DFT results

Calculations on InCu₂BS₄ (space group I4̄2m) with HSE06 yield a calculated E_gap of 1.40 eV. With r²SCAN, we obtain for Sr3Ga2O6 (space group P-1) a shear modulus of elasticity of 32 GPa and an E of 82 GPa. Calculations on MgAlO₅P (space group P2₁/c) with the RPA on the volume (on r2SCAN's orbitals) yield a RPA equilibrium volume of 12.49 Å^3/atom. With r2SCAN+rVV10, we obtain for Li(NH3)BH4 (space group P212121) an average volume per atom of 8.7 Å^3/atom. With GW (G0W0@HSE06), we obtain for Ta₃Bi₇O₁₈ (space group P1) a calculated E_gap of 4.22 eV. Calculations on CsS₄ (space group Pbcm) with r2SCAN+rVV10 yield an average volume per atom of 28.7 Å^3/atom. With r²SCAN, we obtain for ScCo3SiC (space group P6/mmm) an average volume per atom of 11.0 Å^3/atom. Calculations on a (111)-oriented surface of Au₅Sc₃ (space group P4/mmm) with r²SCAN yield a WF of 3.90 eV. With HSE06, we obtain for NbLi₅O₅ (space group C2/m) a calculated smallest direct band-gap energy E_g,dir of 4.77 eV. With r2SCAN, quasi-harmonic to first order, we obtain for OsLaSi₂ (space group P2₁/m) a r2SCAN-calculated average linear thermal expansivity at T = 300 K of 7.5 ppm/°C, a r2SCAN average linear TEC in the range 300–1000 K of 8.1 ppm/°C, a r2SCAN-calculated mean Grüneisen constant at 300 K of 1.48 and a thermal pressure coefficient αK_T at 300 K calculated with r²SCAN of 2.87 MPa/K. With r²SCAN, we obtain for aluminum monosulfide (AlS) (space group R3m) a formation enthalpy of -1.02 eV/atom. With r²SCAN, we obtain for Cu13Ga2 (space group P-1) a formation enthalpy of -0.05 eV/atom. Calculations on Mg2RuH6 (space group Fm-3m) with HSE06 yield a calculated E_gap of 4.53 eV. With r2SCAN+rVV10, we obtain for Al₃Ti₄ (space group P6/mmm) a formation enthalpy of -0.40 eV/atom. With r²SCAN, we obtain for Al₄Fe₃Mn (space group I4/mmm) a formation enthalpy of -0.21 eV/atom. Calculations on Ti3GeN (space group Cmcm) with r²SCAN yield a formation enthalpy of -1.26 eV/atom. Calculations on palladium(II) selenide (PdSe) (space group P6₃/mmc) with r²SCAN yield a magnetic moment per atom of 0.00 μB/atom. Calculations on AlLiRb₂F₆ (space group Fm3̄m) with r²SCAN yield a magnetic moment per atom of 0.00 μB/atom. With r²SCAN, we obtain for a (116)-oriented surface of Cu₂TiP (space group I4₁/amd) an E_surf of 1.37 J m-2. Calculations on V₆CdCu₉K₂O₂₆ (space group Pm) with r2SCAN+U yield a bulk modulus K of 97 GPa. Calculations on a (100)-oriented surface of half-Heusler yttrium platinum antimonide with PBEsol yield a WF of 3.74 eV. With PBEsol+DMFT at 600 K, we obtain for titanium nitride (TiN) a minimum of the magnetic-ion character at the VBM and at the CBM (DMFT, 0 if gapless or if the gap is set by a wide band) of 0.00 %. With HSE06, we obtain for monazite-type lanthanum arsenate a calculated E_gap of 6.41 eV. With r²SCAN, we obtain for ZrZnN₂ (space group I4₁/amd) a shear modulus of elasticity of 87 GPa and an E of 226 GPa.